Computed values

Task: estimate the transition-state theory on HSE06-D3(BJ)//r2SCAN+rVV10 with a CCSD(T) cluster correction result for the reaction O-SiHMe2* + H2O → O-SiMe2(OH)* + H2 (co-reactant's ligand exchange; following O-H* + SiH2Me2 → O-SiHMe2* + H2; the grafted Si is bonded to one O of the surface) on α-cristobalite SiO2(101) at a hydroxyl coverage of 4.9 nm⁻² (one OH per silanol Si) (simulation box cross-sectional area: 1.63 nm2) (remark: r2SCAN+rVV10 missed its lab check on barriers).
Answer: log10 of the first-order rate constant in s⁻¹ for barrier crossing from the adsorbed state at 300 °C -4.2 and log10 of the first-order rate constant in s⁻¹ for barrier crossing from the adsorbed state at 400 °C -2.2

Q: What does transition-state theory on HSE06-D3(BJ)//r2SCAN+rVV10 give for the reaction GeH2* → GeH* + H* (decomposition of an adsorbed fragment; the group's H moves to a surface Si atom that is two bonds from its site) bridging the two atoms of one dimer (Si and Si) on otherwise adsorbate-free Si0.5Ge0.5(001) 2×1 surface, epitaxially strained to Si (−2.0%) (slab model with a 2.36 nm² lateral cell) (remark: r2SCAN+rVV10 missed its lab check on barriers; one random arrangement of the alloy; the path was followed in a higher electronic state)?
A: The log10 of the rate coefficient for crossing the barrier, in s⁻¹, at 400 °C is 6.8.

Task: estimate the transition-state theory on r2SCAN+rVV10 result for the reaction SiH3(NiPr2) → SiH3* + NiPr2* (dissociative adsorption) on clean buckled-dimer Ge(100)-p(2×2) (slab model with a 1.28 nm² lateral cell) (remark: this method missed its lab check on barriers).
Answer: log₁₀ of the first-order rate constant for reaction from the adsorbed state, in s⁻¹, at 100 °C 3.6, log₁₀ of the first-order rate constant for reaction from the adsorbed state, in s⁻¹, at 200 °C 5.4, log₁₀ of the first-order rate constant for reaction from the adsorbed state, in s⁻¹, at 300 °C 6.6 and log₁₀ of the first-order rate constant for reaction from the adsorbed state, in s⁻¹, at 400 °C 7.5

Q: What does transition-state theory on rev-vdW-DF2//r2SCAN+rVV10 give for the ligand transfer F* + BI3 → I* + BFI2, which hands I to a top Zn atom (originally bonded to 4 F and 1 O) on fluorinated hexagonal wurtzite (P6_3mc) ZnO(10-10) with 11.9 F/nm² (periodic surface cell, 1.34 nm² in area) (remark: r2SCAN+rVV10 missed its lab check on barriers; a higher saddle may lie on the way; the products lie above the transition state; the surface is metastable, as it has a lower form)?
A: The log10 of the first-order rate constant in s⁻¹ for reaction of the adsorbed reactant at 150 °C is 10.9, the log10 of the first-order rate constant in s⁻¹ for reaction of the adsorbed reactant at 250 °C is 11.3 and the log10 of the first-order rate constant in s⁻¹ for reaction of the adsorbed reactant at 350 °C is 11.6.

Q: What does transition-state theory on RPBE//r2SCAN+rVV10 give for the etch step (*N)2(*NH)SnF + HF(g) + H2O(g) → (*N)2SnF2···*NH2 + H2O(g) (HF adding across the Sn-N back bond (to *NH), with H2O as the proton's relay; Sn in place of the reacting Si atom) on (0001) face of beta-Si3N4 carrying 6.0 NH2 and 6.0 NH groups per square nanometer (simulation box with 1.50 nm² in-plane area) (remark: r2SCAN+rVV10 missed its lab check on barriers; a lower path may exist)?
A: The base-10 logarithm of the first-order rate constant in s⁻¹ for reaction of the adsorbed reactant at 25 °C is -12.2, the base-10 logarithm of the first-order rate constant in s⁻¹ for reaction of the adsorbed reactant at 250 °C is -1.8 and the base-10 logarithm of the first-order rate constant in s⁻¹ for reaction of the adsorbed reactant at 600 °C is 3.7.

Task: estimate the transition-state theory on r2SCAN+rVV10 result for the etch step *TaOCl2 + *Cl → TaOCl3(g) (the Ta is an adatom, and takes Cl from the terrace) on Ta(110) with 4.9 Cl per nm² on its terrace (1.23 nm² cell) (remark: not checked against measurements; a higher saddle may lie on the way; the products lie above the transition state).
Answer: log10 of the rate coefficient for barrier crossing in s⁻¹ at 25 °C 1.7, log10 of the rate coefficient for barrier crossing in s⁻¹ at 250 °C 6.6 and log10 of the rate coefficient for barrier crossing in s⁻¹ at 600 °C 9.1

Task: estimate the transition-state theory on r2SCAN+rVV10 result for the reaction C2H5* + H* → C2H6(g) (recombinative desorption) at a threefold atom at the trench's edge and the dimer atom that it bears (Ga-C2H5 and As-H) on otherwise clean GaAs(001)-β2(2×4) (2.55 nm² cell) (remark: this method missed its lab check on barriers; a higher saddle may lie on the way; the surface rearranged as it relaxed).
Answer: log10 of the rate coefficient for crossing the barrier, in s⁻¹, at 400 °C 0.9, log10 of the rate coefficient for crossing the barrier, in s⁻¹, at 550 °C 3.2 and log10 of the rate coefficient for crossing the barrier, in s⁻¹, at 700 °C 4.7

Q: What does transition-state theory on rev-vdW-DF2//r2SCAN+rVV10 give for the etch step *OH + *OH → *O + H2O(g) (H2O forming from OH and a neighbouring OH; once the site has reacted with 2 HBr) on bare (1-102)-oriented α-Al2O3 surface (simulation box with 1.22 nm² in-plane area) (remark: not checked against measurements; the initial surface may have a lower form; the products lie above the transition state)?
A: The log10 rate constant for passage through the transition state (s⁻¹, T = 25 °C) is -8.8, the log10 rate constant for passage through the transition state (s⁻¹, T = 250 °C) is 0.8 and the log10 rate constant for passage through the transition state (s⁻¹, T = 600 °C) is 5.9.